Simulation summary

[r2SCAN meta-GGA] Cd₄P₂Se [P4₂/nmc, No. 137]: magnetic moment = 0.00 μB per atom
[r2SCAN meta-GGA] KCu4Se3 [P4/mmm]: highest vibration at Γ, without the longitudinal shift = 196 cm⁻¹, lowest optical vibration = 41 cm⁻¹, frequency of K in step with its own copies = 95 cm⁻¹
[optB86b-vdW] YSiTe₃ [R3̄, No. 148]: magnetic moment = 0.00 μB per atom
[r2SCAN meta-GGA] H3SI [R3m]: density = 2.87 g/cm³, energy above competing phases = -32 meV/atom, cohesive energy = 2.38 eV/atom
[r2SCAN, harmonic] Ti₂IrCuSn₂ [I4̄2d, No. 122], element: Sn: lowest optical phonon at Γ (negative if imaginary) by r2SCAN = 100 cm⁻¹, highest phonon at Γ without the LO shift by r2SCAN = 286 cm⁻¹, lowest phonon among the waves that double the cell (negative if imaginary) by r2SCAN = 67 cm⁻¹, most imaginary phonon (negative, or 0 if there is none) by r2SCAN = 0 cm⁻¹, top of the phonon spectrum by r2SCAN = 287 cm⁻¹, mean phonon frequency by r2SCAN = 177 cm⁻¹
[r2SCAN meta-GGA] A15 Ti₃Ir: formation energy = -0.61 eV per atom
[r2SCAN meta-GGA] CaHg₂ [P6/mmm, No. 191]: least plasma energy over polarisations = 4.79 eV, share of sunlight that a flat surface absorbs = 33 %, plasmonic quality −ε1/ε2 at 555 nm = 0.81, reflectance at 555 nm = 75 %, transmittance of daylight through a film 10 nm thick = 32 %, contrast of the reflectance between polarisations at 555 nm = 5 points
[r2SCAN meta-GGA] SrPtCd₂ [Cmcm, No. 63]: formation energy = -0.61 eV per atom
[GGA-PBEsol] Li3AlF6 [R-3]: volume = 9.4 Å³ per atom
[r2SCAN+rVV10] beryllium imide [P6/m, No. 175]: magnetic moment = 0.00 μB per atom
[r2SCAN meta-GGA] OsIrBeB2 [P4/nmm]: density = 13.96 g/cm³, energy above competing phases = 64 meV/atom, cohesive energy = 6.62 eV/atom, states at Fermi level = 0.20 per eV per atom
[r2SCAN meta-GGA] Ti₃Ta₂Mo₂Zn [P4/mmm, No. 123]: volume = 16.4 Å³ per atom
[r2SCAN meta-GGA] nickel monoboride [Cmcm, No. 63]: resistivity at 300 K of a square wire 8 nm wide in r2SCAN = 20.9 μΩ cm
[r2SCAN meta-GGA] FeF2 [Pbca]: magnetic moment = 0.00 μB per atom; vs measured: FeF2 (amorphous): saturation moment per atom 1.3 μB (film, approximate; saturated at high field, below 21 K, magnetization)
[r2SCAN+rVV10] Na6H2TeS [P4/mmm]: density = 2.67 g/cm³, energy above competing phases = 34 meV/atom, cohesive energy = 2.51 eV/atom
[r2SCAN+rVV10] Sr₃SnN [Pm3̄m, No. 221]: formation energy = -0.82 eV per atom
[r2SCAN+U] FeIn₃O₆ [Ia3̄, No. 206]: largest atomic moment = 4.06 μB, magnetisation = 0.00 T, lead of parallel spins over the best other order = -16 meV per magnetic atom
[r2SCAN+rVV10] LiSb2O3I [P321]: formation energy = -1.47 eV per atom
[r2SCAN meta-GGA] DyPdSb [P63mc] (remark: 4f levels left out): calculated band gap = 0.00 eV
[DD-r2SCANH with spin-orbit coupling] TlVO2(TeO3) [Pna21]: calculated band gap = 4.04 eV
[r2SCAN, for the best-conducting or the mean polarisation] Li₃Pd₂ZnGe₂ [P4̄m2, No. 115] (remark: above a zero of ε1 at 2.25 eV that is too damped to count): energy of the lowest plasmon for the best-conducting or the mean polarisation = 14.10 eV
[r2SCAN meta-GGA] BaPbLaF₇ [Imm2, No. 44]: calculated least direct gap = 5.73 eV
[HSE06 hybrid DFT] LiAl(SO4)2 [C2/m]: calculated band gap = 7.92 eV
[r2SCAN meta-GGA] Hf₂TiCS₂ [R3m, No. 160]: volume = 14.9 Å³ per atom